Simulation summary

HSE run on IrO2 (Pa-3) finished: calculated band gap = 0.00 eV; vs expt.: IrO2 (rutile, P42/mnm): band gap = 0 eV (metallic, no gap)